{"formula": "amorphous Zn46Sn23Si17Ga14 oxide", "xc": "r²SCAN", "remark": "a learned potential made the glass", "static dielectric constant": 10.5}
{"formula": "amorphous indium-germanium-tellurium (14 at.% In, 22 at.% Ge and 64 at.% Te)", "xc": "r²SCAN with HSE06's shift", "remark": "a learned potential made the glass", "refractive index at 1550 nm": 4.270}
{"formula": "amorphous Al73Si16Ti11 oxide", "xc": "r²SCAN+rVV10", "remark": "a learned potential made the glass", "density [g/cm³]": 3.062, "Young's modulus [GPa]": 123, "mean coordination of the cations": 4.54, "mean bond length [Å]": 1.795, "formation energy [eV/atom]": -3.16}
{"formula": "a-In28Al6.4Ga5.6O60", "xc": "r²SCAN with HSE06's shift", "remark": "a learned potential made the glass", "refractive index at 633 nm": 2.024}
{"formula": "a-In15.1Sn14.3Ge6.5O64.2", "xc": "r²SCAN+rVV10", "remark": "a learned potential made the glass", "density [g/cm³]": 6.480, "Young's modulus [GPa]": 121, "mean coordination of the cations": 5.65, "mean bond length [Å]": 2.070, "formation energy [eV/atom]": -1.78}
{"formula": "a-Zr21.3Si12O66.7", "xc": "r²SCAN+rVV10", "remark": "a learned potential made the glass", "density [g/cm³]": 4.367, "Young's modulus [GPa]": 112, "mean coordination of the cations": 5.51, "mean bond length [Å]": 2.002, "formation energy [eV/atom]": -3.38}
{"formula": "a-Si25.2Zr6.4Al3.4Mg2.6O44.9N17.4", "xc": "r²SCAN", "remark": "a learned potential made the glass", "static dielectric constant": 8.16}
{"formula": "amorphous Si73Ba27 oxynitride with 32% N", "xc": "r²SCAN", "remark": "a learned potential made the glass", "static dielectric constant": 9.34}
{"formula": "amorphous germanium-arsenic-tellurium (27 at.% Ge, 5 at.% As and 68 at.% Te)", "xc": "r²SCAN+rVV10", "remark": "a learned potential made the glass", "density [g/cm³]": 5.397, "Young's modulus [GPa]": 20.7, "mean coordination": 2.64, "mean bond length [Å]": 2.674, "formation energy [eV/atom]": 0.0676}
{"formula": "amorphous Si51Mg23Al21Ca5 oxide", "xc": "r²SCAN", "remark": "a learned potential made the glass", "static dielectric constant": 6.78}
{"formula": "a-Si26.9Al11.5O42.5N19.1", "xc": "r²SCAN", "remark": "a learned potential made the glass", "static dielectric constant": 6.73}
{"formula": "cobalt-tantalum-boron metallic glass (64 at.% Co, 14 at.% Ta and 22 at.% B)", "xc": "r²SCAN", "remark": "a learned potential made the glass", "density [g/cm³]": 10.30, "mean coordination": 12.1, "mean bond length [Å]": 2.464, "formation energy [eV/atom]": -0.0552}
{"formula": "cobalt-niobium-zirconium-boron metallic glass (70 at.% Co, 8 at.% Nb, 7 at.% Zr and 15 at.% B)", "xc": "r²SCAN", "remark": "a learned potential made the glass", "density [g/cm³]": 8.309, "mean coordination": 12.2, "mean bond length [Å]": 2.525, "formation energy [eV/atom]": -0.0376}
{"formula": "a-Sn17.9In11.3Ga4Al3.3O63.6", "xc": "r²SCAN", "remark": "a learned potential made the glass", "static dielectric constant": 13.6}
{"formula": "amorphous Y/Al-doped Ta₂O₅ (13 cation % Y and 7 cation % Al)", "xc": "r²SCAN", "remark": "a learned potential made the glass", "static dielectric constant": 18.7}
{"formula": "a-Al17.2Ti11Hf5.5Lu2.9O63.3", "xc": "r²SCAN with HSE06's shift", "remark": "a learned potential made the glass", "calculated Tauc gap [eV]": 4.29, "refractive index at 633 nm": 2.021}
{"formula": "amorphous germanium-arsenic-tellurium-selenium (18 at.% Ge, 12 at.% As, 46.9 at.% Te and 23.1 at.% Se)", "xc": "r²SCAN+D3", "remark": "a learned potential made the glass", "formation energy [eV/atom]": 0.00392}
{"formula": "cobalt-hafnium-boron metallic glass (71 at.% Co, 14 at.% Hf and 15 at.% B)", "xc": "r²SCAN", "remark": "a learned potential made the glass", "density [g/cm³]": 9.975, "mean coordination": 12.1, "mean bond length [Å]": 2.520, "formation energy [eV/atom]": -0.0800}
{"formula": "a-La10.7Pb5.2Te21O63.2", "xc": "r²SCAN with HSE06's shift", "remark": "a learned potential made the glass", "calculated Tauc gap [eV]": 3.65, "refractive index at 633 nm": 2.106}
{"formula": "amorphous Si46Al33B21 oxynitride with 45% N", "xc": "r²SCAN+rVV10", "remark": "a learned potential made the glass", "density [g/cm³]": 2.756, "Young's modulus [GPa]": 155, "mean coordination of the cations": 3.89, "mean bond length [Å]": 1.706, "formation energy [eV/atom]": -2.05}
{"formula": "amorphous germanium-antimony-tellurium (7 at.% Ge, 21 at.% Sb and 72 at.% Te)", "xc": "r²SCAN+rVV10", "remark": "a learned potential made the glass", "density [g/cm³]": 5.838, "Young's modulus [GPa]": 22.4, "mean coordination": 2.61, "mean bond length [Å]": 2.854, "formation energy [eV/atom]": 0.0393}
{"formula": "amorphous Ge7S82Se11", "xc": "r²SCAN+rVV10", "remark": "a learned potential made the glass", "density [g/cm³]": 2.378, "Young's modulus [GPa]": 9.33, "mean coordination": 2.13, "mean bond length [Å]": 2.139, "formation energy [eV/atom]": 0.0205}
{"formula": "a-Ta25.8Hf3.2O71", "xc": "r²SCAN with HSE06's shift", "remark": "a learned potential made the glass", "calculated Tauc gap [eV]": 4.71, "refractive index at 633 nm": 2.098}
{"formula": "amorphous germanium-selenium (34 at.% Ge and 66 at.% Se)", "xc": "a learned potential", "density [g/cm³]": 3.974, "number density [atoms/nm³]": 31.16, "mean coordination": 2.688}